DFT results

| Crystal | Space group | Theory | Result |
|---|---|---|---|
| tetragonal ordered AlP0.25As0.5Sb0.25 | P-42m | HSE06 | calculated smallest direct gap 1.242 eV; hole mass (harmonic mean over directions) 0.262 m_e |
| trigonal ordered W0.75Mo0.25S1.25Se0.75 | P3m1 | r²SCAN+D3(BJ) | calculated smallest direct gap 1.250 eV |